Simulation summary

epitaxial In0.5Ga0.5As constrained to the in-plane lattice of its InP(001) substrate, model's 24 Ga atoms bonded to four As in the In0.5Ga0.5As in a stack; PBEsol on HSE06 geometries (remark: atoms' shifts narrowly missed their lab check; one small model of the interface; the alloy is an ordered stand-in); avg. initial-state Ga 2p CLS vs. mean BE in the In0.5Ga0.5As interior: 0.00 eV; min. initial-state Ga 2p CLS (vs. In0.5Ga0.5As interior average): -0.01 eV; highest initial-state Ga 2p core-level shift with respect to the mean in the In0.5Ga0.5As interior: 0.01 eV
pseudomorphic Al0.25Ga0.75N on GaN(0001), model's 60 Ga atoms bonded to four N in the Al0.25Ga0.75N in a stack; PBEsol on HSE06 geometries (remark: atoms' shifts narrowly missed their lab check; one small model of the interface; the alloy is an ordered stand-in; includes this model's interface dipole); avg. initial-state Ga 2p CLS vs. mean BE in the GaN interior: 0.05 eV; min. initial-state Ga 2p CLS (vs. GaN interior average): 0.00 eV; highest initial-state Ga 2p core-level shift with respect to the mean in the GaN interior: 0.09 eV
HfO2-covered, gallium-terminated GaAs(001), model's 32 Ga atoms bonded to four As in the GaAs in a stack; PBEsol on HSE06 geometries (remark: atoms' shifts narrowly missed their lab check; one small model of the interface); avg. initial-state Ga 2p CLS vs. mean BE in the GaAs interior: 0.00 eV; min. initial-state Ga 2p CLS (vs. GaAs interior average): -0.10 eV; highest initial-state Ga 2p core-level shift with respect to the mean in the GaAs interior: 0.14 eV
a-HfO2 on a-InGaZn4O7, model's 9 Ga atoms bonded to four O in the amorphous InGaZn4O7 in a stack; PBEsol on HSE06 geometries (remark: atoms' shifts narrowly missed their lab check; one small model of the interface); average initial-state gallium 2p core-level binding energy shift with respect to the mean line position within the amorphous InGaZn4O7: -0.03 eV; lowest initial-state Ga 2p BE shift with respect to the average line position inside the a-InGaZn4O7: -0.37 eV; highest Ga 2p core-level BE shift excluding final-state effects, referenced to the mean line inside the amorphous InGaZn4O7: 0.26 eV
Al0.25Ga0.75N/SiO2 heterostructure formed on the polar surfaces of Al0.25Ga0.75N, model's 44 Ga atoms bonded to four N in the Al0.25Ga0.75N in a stack; PBEsol on HSE06 geometries (remark: atoms' shifts narrowly missed their lab check; one small model of the interface); avg. initial-state Ga 2p CLS vs. mean BE in the Al0.25Ga0.75N interior: 0.04 eV; min. initial-state Ga 2p CLS (vs. Al0.25Ga0.75N interior average): -0.27 eV; highest initial-state Ga 2p core-level shift with respect to the mean in the Al0.25Ga0.75N interior: 0.48 eV
Al2O3 on Ga-terminated GaAs(001), model's 2 Ga atoms bonded to two As, one H and one O in the GaAs in a stack; PBEsol on HSE06 geometries (remark: atoms' shifts narrowly missed their lab check; one small model of the interface); avg. initial-state Ga 2p CLS vs. mean BE in the GaAs interior: -0.46 eV; min. initial-state Ga 2p CLS (vs. GaAs interior average): -0.50 eV; highest initial-state Ga 2p core-level shift with respect to the mean in the GaAs interior: -0.42 eV
amorphous SiO2 on (-201) β-Ga2O3, model's 6 Ga atoms bonded to five O in the β-Ga2O3 in a stack; PBEsol on HSE06 geometries (remark: atoms' shifts narrowly missed their lab check; one small model of the interface); mean initial-state Ga 2p binding-energy shift (relative to the mean line inside the β-Ga2O3): -0.33 eV; lowest initial-state Ga 2p binding-energy shift (relative to the mean line inside the β-Ga2O3): -0.59 eV; highest initial-state Ga 2p binding-energy shift (relative to the mean line inside the β-Ga2O3): 0.05 eV
Al2O3 on As-terminated In0.5Ga0.5As(001), model's 24 Ga atoms bonded to four As in the In0.5Ga0.5As in a stack; PBEsol on HSE06 geometries (remark: atoms' shifts narrowly missed their lab check; one small model of the interface; the alloy is an ordered stand-in); avg. initial-state Ga 2p CLS vs. mean BE in the In0.5Ga0.5As interior: -0.01 eV; min. initial-state Ga 2p CLS (vs. In0.5Ga0.5As interior average): -0.34 eV; highest initial-state Ga 2p core-level shift with respect to the mean in the In0.5Ga0.5As interior: 0.26 eV
amorphous SiO2 on amorphous InGaZnO4, model's 9 Ga atoms bonded to four O in the amorphous InGaZnO4 in a stack; PBEsol on HSE06 geometries (remark: atoms' shifts narrowly missed their lab check; one small model of the interface); average initial-state gallium 2p core-level binding energy shift with respect to the mean line position within the amorphous InGaZnO4: 0.06 eV; lowest initial-state Ga 2p BE shift with respect to the average line position inside the a-InGaZnO4: -0.23 eV; highest Ga 2p core-level BE shift excluding final-state effects, referenced to the mean line inside the amorphous InGaZnO4: 0.65 eV